Calculated properties

HSE06 hybrid DFT gives Zr on Sc's site in cubic Sc2O3 (Ia-3) (on the Sc site with 6 O neighbours at a mean 2.12 Å, net spin 0 μB at charge +1 and 1 μB at charge 0) (remark: one charge is never the lowest (negative U); such values missed their lab check) a relaxation energy (charge +1, from the geometry of charge 0) of 1.35 eV, a Huang Rhys factor (charge +1, from the geometry of charge 0) of 29, an effective phonon energy (charge +1, along the +1/0 configuration coordinate) of 41 meV, an effective phonon energy (charge 0, along the +1/0 configuration coordinate) of 38 meV and an emission width at 0 K (hole capture at charge 0) of 0.62 eV.